Task: estimate the r²SCAN+rVV10 result for an M-phase (P21/c) ZrO₂ (001) film with 2 layers of metal ions and vacuum on both sides (pristine surface) (remark: not checked against measurements; it may have no barrier to the lower form; only metastable; the k-mesh can miss a band edge).
Answer: IP (average of both sides) 7.13 eV, electron affinity E_vac − EC (avg. of both sides) 3.31 eV and calculated energy gap (counting any surface states) 3.82 eV